First-principles data

PET-MAD, in a cluster expansion on structures that the potential relaxed and DFT didn't run on Y2ZrO5 (Cmcm), pair: Y Zr finished: ordering energy by a learned potential's cluster expansion = 15 meV per atom